When Hf6RhTe2 (P-62m, No. 189) is calculated with r²SCAN, the spectral extent of optical hyperbolicity is 0.19 eV and the mean imaginary dielectric constant ε₂ due to interband transitions at wavelengths of 800 to 2500 nm is 36.